Calculated properties

1. cubic BN (F-43m) with Be on 6.25% of the B sites (5.3×10²¹ cm⁻³), periodic array of neutral dopants, at the undoped r2SCAN lattice, no spin-orbit coupling: DFT-r2SCAN (remark: the same calculation in HSE06 missed its lab check) optical hole mass with E_F shifted rigidly in the undoped host bands to give the same hole count 0.758 m_e, unscreened intraband plasma energy ħω_p of the dopant-free host with the Fermi level rigidly shifted to the same hole density 3.11 eV
2. fluorinated monoclinic ZrO2(-111), with 18.0 F per nm², ligand transfer F* + In(CH3)3 → CH3* + InF(CH3)2, which hands CH3 to a top Zr atom (originally bonded to 5 F and 3 O), 1.33 nm² cell: RPBE//r2SCAN+rVV10 (remark: r2SCAN+rVV10 missed its lab check on barriers; a lower path may exist; a more strongly bound state lies off this path; the starting site has a lower form; the surface is metastable, as it has a lower form) E_a,overall (largest rise from any state to a later one, incl. desorption) 1.09 eV
3. Ta(OH)I4 + H2O → Ta(OH)2I3 + HI (gas-phase protonolysis): CCSD(T)//ωB97X-D3(BJ) (remark: the same calculation in ωB97M-V missed its lab check on transition metals' reaction enthalpies) molar reaction enthalpy Δ_rH at T = 298 K -20.9 kJ/mol
4. non-crystalline In–Ga–Zn oxide with [In]:[Ga]:[Zn] = 2:3:1, In atom (bonded to 6 O; 3.58 Å from the defect) at an O vacancy (charge 0; the missing O was bonded to 1 In and 2 Ga; nearest metals In at 1.6 Å, Ga at 1.8 Å, Ga at 2.1 Å, In at 2.9 Å and In at 3.6 Å): HSE06 on r2SCAN geometries (remark: such values missed their lab check, which had only other elements; a learned potential made the glass; the sign means little, as η is near 1) C_Q (e²qQ/h) of ¹¹⁵In 70 MHz
5. the reaction Al(CH3)3* → Al(CH3)2* + CH3* on Mo(110) precovered with 8.0 Cl per nm², 1.12 nm² cell: harmonic transition-state theory on RPBE//rev-vdW-DF2 (remark: the saddle has no imaginary mode on a rigid slab; the layer rearranges into a higher form than its reference, and a lower one may exist; may be too fast, as any rise to the separated fragments isn't counted) log10 of the probability of reaction per impinging gas molecule at 300 °C, provided the layer does not block it -25.6
6. GaP (F-43m) with 6.25% of the P atoms replaced by S (1.5×10²¹ cm⁻³), periodic dopants in the neutral charge state, lattice vectors of the r2SCAN-relaxed undoped host, spin-orbit effects omitted: LAK on r2SCAN geometries (remark: the same calculation in HSE06 missed its lab check) calculated bandgap shift of the undoped host with the same number of added electrons and a uniform compensating background -0.001 eV
7. beta-Ga2O3, Zn_Ga–Li_Ga, charge 0, spin 1/2, on the Ga site with 4 O at a mean 1.84 Å and the Ga site with 4 O at a mean 1.84 Å, about C1 symmetry, nucleus: Ga with 6 O at 1.96 to 2.09 Å, 3.28 Å from the atom with the most spin: DFT-HSE06 (remark: the sign means little, as η is near 1) ⁶⁹Ga nuclear quadrupole coupling eQV_zz/h -13.5 MHz, asymmetry parameter of the electric-field-gradient (EFG) tensor 0.92
8. Zn0.67Mg0.33O (wurtzite), In content 4.17% of cation sites, compensating cation vacancies 2.08% of cation sites, stress-free, Zn29Mg16In2O48 SQS supercell, one configuration: DFT-PBEsol (remark: not checked against measurements) lattice parameter a 3.277 angstrom, unit-cell parameter c 5.124 angstrom
9. ferroelectric orthorhombic HfO2, point defect N_O, O site surrounded by 3 Hf atoms averaging 2.10 Å away, m_tot(q = +4) = 1 μB, m_tot(q = +3) = 0 μB: HISS (remark: it has rearranged away from the named sites; one charge is never the lowest (negative U); such values missed their lab check) relaxation energy in charge state +4, from the equilibrium geometry of charge state +3 1.49 eV, S (q = +4, from the q = +3 geometry) 38, effective mode energy in charge state +4, one-dimensional +4/+3 configuration coordinate 35 meV, relaxation energy in charge state +3, from the equilibrium geometry of charge state +4 1.53 eV, S (q = +3, from the q = +4 geometry) 40, effective mode energy in charge state +3, one-dimensional +4/+3 configuration coordinate 34 meV
10. MoO2Cl2/SiH3N(CH3)2 thermal ALD of MoSi2 on Mo/Si-terminated tetragonal MoSi2(110), doses: 10 Pa for 2 s then 100 Pa for 10 s, with 5 s purges: a mean-field microkinetic model on optB88-vdW//rev-vdW-DF2 (worse than guessing on published processes) (remark: this model missed its lab check; some by-products' volatility is assumed; no growth of MoSi2, with solid SiO2 favoured; that may be false, as this functional puts deposition too far uphill; not yet steady) net Mo growth per cycle at 200 °C 0.022 atoms/nm², net Si growth per cycle at 200 °C 0.044 atoms/nm²
11. non-crystalline In–Ga–Zn oxide with [In]:[Ga]:[Zn] = 2:1:1, O atom (neighbours In at 2.05 Å (which has 5 O), In at 2.12 Å (5 O), In at 2.13 Å (6 O)), non-defective cell, melt-quench realization 6, spectrum broadened by 1 eV, photon energies calibrated using the experimental ZnO peak: r2SCAN with half a core hole (remark: such values missed their lab check; a learned potential made the glass) O K-edge absorption threshold (taken at a cross-section of 0.25 Mb) 531.20 eV, spectral centroid E_c of the oxygen K-edge absorption in the range 528 to 548 eV 538.28 eV, location of the 1st of 3 maxima in the O K-edge absorption cross-section 533.0 eV, O K-edge NEXAFS peak energy (2nd peak out of 3) 537.4 eV, energy position of peak 3 of 3 in the O K-edge absorption spectrum 540.2 eV
12. amorphous gallium-zinc oxide (2:1 Ga:Zn), O atom (bonded to 3 Ga at 1.84 to 1.89 Å) (the lower in coupling of 2 such), quenched sample no. 3, free of defects: HSE06 on r2SCAN geometries (remark: such values missed their lab check; a learned potential made the glass) ¹⁷O QCC (C_Q) 5.70 MHz
13. unsupported 6-cation-layer HfO2 (101) slab cleaved from the tetragonal P42/nmc phase, orientation indexed to a 3.6 × 3.6 × 5.2 Å cell, each surface covered with 2 H2O, 2 substitutional Al at Hf sites with 1 vacant O site in each 45 Å² lateral cell, dopants in the middle of the slab: r2SCAN on r2SCAN+rVV10 geometries (remark: not checked against measurements; sensitive to the arrangement of H; its sign can depend on which middle layer the dopants took) dopant-induced change in the vacuum energy difference across the slab (surface with higher E_vac before doping minus the opposite surface) -0.97 eV
14. wurtzite ZnO [P63mc], Ag on Zn's site next to a vacancy of Zn, net spin 1 μB at charge -2 and 0 μB at charge -3: HISS (remark: the pair isn't bound at some charges; an unsure charge correction; such values missed their lab check) relaxation energy in charge state -2, from the equilibrium geometry of charge state -3 1.29 eV, S (q = -2, from the q = -3 geometry) 53, effective mode energy in charge state -2, one-dimensional -2/-3 configuration coordinate 22 meV, relaxation energy in charge state -3, from the equilibrium geometry of charge state -2 1.09 eV, S (q = -3, from the q = -2 geometry) 35, effective mode energy in charge state -3, one-dimensional -2/-3 configuration coordinate 27 meV
15. Al(CH3)3Cl* → Al(CH3)2Cl* + CH3* on aluminum-terminated D0₂₃-phase ZrAl3(110): rev-vdW-DF2 Al-C separation at the saddle point for the dissociating bond 3.11 angstrom, magnitude of the imaginary frequency at the transition state in the rigid-slab approximation 63 cm-1, net charge on the adsorbate at the saddle point (Bader partitioning) -0.87 e, zero-point energy correction to the forward activation energy -0.01 eV
16. Zn-doped InAlP2 (P-4m2, 1.4×10²¹ cm⁻³, 12.5% of Al sites substituted), ordered-alloy model without spin-orbit coupling, periodic arrangement of neutral dopant atoms, undoped bulk r2SCAN cell dimensions: LAK on r2SCAN geometries (remark: not checked against measurements) scattering potential of the dopant for valence band holes (product of cell volume and r.m.s. matrix element, wave vector change 0.78 Å⁻¹, 0.21 eV from the band edge) 57 eV Å³
17. MgO [Fm-3m], N on O's site next to N on O's site, in its lowest form at each charge: DD-r2SCAN (remark: not checked against measurements) ΔV_rel (q = +2, E_F = E_V) 14.0 Å³, relaxation volume in charge state +2 with the Fermi level at the conduction band minimum 34.8 Å³
18. h-BN [P63/mmc], N on B's site next to a vacancy of B, at the measured lattice, charge -2, spin 1/2, about C1 symmetry, nucleus: N with 1 N at 1.42 Å and 2 B at 1.44 to 1.47 Å, 1.42 Å from the atom with the most spin: r2SCAN on HSE06 geometries (remark: in a test radical the isotropic part was over 25% off the all-electron value) ¹⁴N isotropic hyperfine coupling constant -0.42 MHz, dipolar hyperfine coupling T of ¹⁴N (A∥ = A_iso + 2T) 2.24 MHz
19. gaseous AlH2(OSiMe3), name: dihydrido(trimethylsiloxo)aluminium: G0W0@ωB97X-D3(BJ)//ωB97X-D3(BJ) electron binding energy of occupied level 1, numbered downward from the highest with degenerate levels taken together 10.5 eV
20. amorphous indium-gallium oxide (3:1 In:Ga), In atom (bonded to 5 O; 3.78 Å from the defect) at interstitial H (charge +1; as a hydroxyl; nearest metals In at 2.5 Å, In at 2.7 Å, In at 2.9 Å, In at 3.2 Å and In at 3.3 Å): DFT-r2SCAN (remark: such values missed their lab check, which had only other elements; a learned potential made the glass) C_Q (e²qQ/h) of ¹¹⁵In 315 MHz, EFG tensor asymmetry 0.66
21. Al3Ni2 [P-3m1], phosphorus hopping between interstitial positions, kick-out configuration with P in place of Al at the energy minimum, transport in the fastest direction, lying within the (001) plane: r2SCAN + harmonic transition-state theory (remark: not checked against measurements; one saddle of the network is mostly a move of host atoms, with an assumed prefactor; most of the impurity would be trapped at vacancies, so a measured diffusivity would be lower) log10 of the diffusion coefficient in m²/s at 100 °C -19.6, log10 of the diffusion coefficient in m²/s at 400 °C -13.7, log10 of the diffusion coefficient in m²/s at 800 °C -11.1, apparent activation energy of the diffusion coefficient at 400 °C 0.96 eV, log₁₀[D₀/(m² s⁻¹)] at 400 °C -6.5
22. CH3C(CH2)OH* on Al/Cu-terminated η2-CuAl(001), Miller indices in the b < c < a setting: detailed balance with unit sticking on optB88-vdW//rev-vdW-DF2 (remark: the same calculation in rev-vdW-DF2 missed its lab check on binding energies) log10 of the thermal desorption rate constant k_des in s⁻¹ at 200 °C -1.3, log10 of the thermal desorption rate constant k_des in s⁻¹ at 300 °C 2.1, log10 of the thermal desorption rate constant k_des in s⁻¹ at 400 °C 4.4
23. F_ad on the Si-terminated TaSi2(10-12) slab already bearing 2.6 SiCl adsorbates per nm², slab area 1.53 × 10⁻¹⁴ cm² per cell: r2SCAN+rVV10//rev-vdW-DF2 (remark: the same calculation in rev-vdW-DF2 missed its lab check on clean surfaces) adsorption energy E_ads (negative = bound) -4.98 eV, ΔΔE_ads vs. clean surface (positive = weaker binding) -0.05 eV
24. α-cristobalite SiO2(101) with a single-silanol density of 4.9 nm⁻², reaction La-O-H* + SiH(NMe2)3 → La-O-SiH(NMe2)2* + HNMe2 (next cycle's ligand exchange; following O-H* + LaCp3 → O-La(C5H5)2* + CpH and then O-La(C5H5)2* + H2O → O-La(C5H5)(OH)* + CpH and then O-La(C5H5)(OH)* + H2O → O-La(OH)2* + CpH; the grafted La is bonded to two O and two OH of the surface), simulation box cross-sectional area: 1.63 nm2: r2SCAN+rVV10 (remark: the reference surface relaxed to a lower form; the starting fragment isn't quite the equation's) highest occupied orbital energy E_HOMO of the unreacted slab (vacuum level at zero) -6.91 eV, lowest unoccupied energy level of the starting slab with respect to vacuum -1.11 eV, E_HOMO − E_vac of the slab after the reaction step with any gaseous product removed -5.33 eV, E_LUMO − E_vac of the slab after reaction, with any gaseous byproduct removed -0.46 eV